{"compound": "the gas-phase reaction Ta((CH3)3CN)(N(CH3)2)3 → TaH((CH3)3CN)(N(CH3)2)2 + CH3NCH2", "method": "r2SCAN-D4//PBE0-D3(BJ)", "remark": "not checked against measurements", "ΔH_298K of reaction [kJ mol⁻¹]": 190.1}
{"compound": "gas-phase reaction Al(acac)I2 → AlI2 + acac", "system": "acac: acetylacetonate", "method": "RPBE//PBE0-D3(BJ)", "remark": "not checked against measurements", "ΔH_298K of reaction [kJ mol⁻¹]": 471.3}
{"compound": "gas-phase ligand exchange NiCp2 + AlCl3 → NiCpCl + AlCpCl2", "method": "PW6B95-D3(BJ)//ωB97X-D3(BJ)", "remark": "not checked against measurements", "298 K reaction enthalpy [kJ mol⁻¹]": 52.6}
{"compound": "gas-phase reaction Sc(MeCp)3 → Sc(MeCp)2 + MeCp", "method": "r2SCAN+rVV10//PBE0-D3(BJ)", "remark": "not checked against measurements", "ΔH_298K of reaction [kJ mol⁻¹]": 284.9}
{"compound": "the gas-phase reaction WOCl2 → WCl2 + O", "method": "r2SCAN+rVV10//PBE0-D3(BJ)", "remark": "not checked against measurements; a ground state's spin is unsure", "ΔH_298K of reaction [kJ mol⁻¹]": 750.4}
{"compound": "the gas-phase reaction WCl5 + Si(OOH)(OSiH3)3 → W(OOSi(OSiH3)3)Cl4 + HCl", "system": "second reactant: a molecular model of a hydroperoxide; surface modeled: silica", "method": "r2SCAN-D4//ωB97X-D3(BJ)", "remark": "not checked against measurements; the new group bends back onto the metal, which a surface may not allow; strong spin-orbit coupling is left out", "298 K reaction enthalpy [kJ mol⁻¹]": -33.3}
{"compound": "gas-phase ligand-exchange reaction PtCl₂(CO)₂ + AlI₃ → PtClI(CO)₂ + AlClI₂", "method": "r2SCAN-D4//ωB97X-D3(BJ)", "remark": "not checked against measurements", "298 K reaction enthalpy [kJ mol⁻¹]": -45.1}
{"compound": "gas-phase reaction Ag(NEtMe) → AgH + MeN=CHMe", "method": "ωB97M-V//PBE0-D3(BJ)", "remark": "not checked against measurements", "ΔH_298K for the reaction [kJ mol⁻¹]": 16.3, "G(products) − G(reactants) at 298 K and 1 bar [kJ mol⁻¹]": -26, "G(products) − G(reactants) at 500 K and 1 bar [kJ mol⁻¹]": -55, "G(products) − G(reactants) at 700 K and 1 bar [kJ mol⁻¹]": -84}
{"compound": "gas-phase reaction ZrI3 → ZrI2 + I", "method": "PBE0-D3(BJ)", "remark": "not checked against measurements; a ground state's spin is unsure", "ΔH_298K of reaction [kJ mol⁻¹]": 356.2, "ΔS_rxn (298 K, 1 bar) [J/(mol K)]": 136}
{"compound": "the gas-phase reaction AlH3(NEtMe2) + NH3 → AlH2(NH2)(NEtMe2) + H2", "method": "ωB97M-V//PBE0-D3(BJ)", "remark": "not checked against measurements", "ΔH_298K for the reaction [kJ mol⁻¹]": -64.8, "G(products) − G(reactants) at 298 K and 1 bar [kJ mol⁻¹]": -54, "G(products) − G(reactants) at 500 K and 1 bar [kJ mol⁻¹]": -47, "G(products) − G(reactants) at 700 K and 1 bar [kJ mol⁻¹]": -42}
{"compound": "the gas-phase reaction Si(NCO)4 + NH3 → Si(NCO)3(NH2) + HNCO", "method": "ωB97M-V//PBE0-D3(BJ)", "remark": "not checked against measurements", "ΔH_298K for the reaction [kJ mol⁻¹]": 22.0, "G(products) − G(reactants) at 298 K and 1 bar [kJ mol⁻¹]": 13, "G(products) − G(reactants) at 500 K and 1 bar [kJ mol⁻¹]": 5, "G(products) − G(reactants) at 700 K and 1 bar [kJ mol⁻¹]": -4}
{"compound": "the gas-phase protolysis MoO2Br2 + N2H4 → MoO2(NH2NH)Br + HBr", "method": "PW6B95-D3(BJ)//ωB97X-D3(BJ)", "remark": "the same calculation in ωB97M-V missed its lab check on transition metals' reaction enthalpies", "298 K reaction enthalpy [kJ mol⁻¹]": 20.1}
{"compound": "gas-phase abstraction pathway from SiH₂I₂ + CH₃ to SiH₂I + CH₃I", "method": "PW6B95-D3(BJ)//ωB97X-D3(BJ)", "298 K reaction enthalpy [kJ mol⁻¹]": 61.7}
{"compound": "gas-phase reaction BHCl2 → BCl + HCl", "method": "PBE0-D3(BJ)", "remark": "not checked against measurements", "ΔH_298K of reaction [kJ mol⁻¹]": 366.0, "ΔS_rxn (298 K, 1 bar) [J/(mol K)]": 132}
{"compound": "SiH₂Cl₂ + CH₃OH → SiHCl₂OCH₃ + H₂ (gas-phase protonolysis)", "method": "PBE0-D3(BJ)//ωB97X-D3(BJ)", "298 K reaction enthalpy [kJ mol⁻¹]": -101.6}
{"compound": "the gas-phase reaction HiPr-amd → CH3CH(CH3)NC(CH3)NC(CH3)CH3 + H2", "system": "HiPr-amd: N,N'-diisopropylacetamidine", "method": "ωB97M-V//PBE0-D3(BJ)", "remark": "not checked against measurements", "ΔH_298K of reaction [kJ mol⁻¹]": 104.4}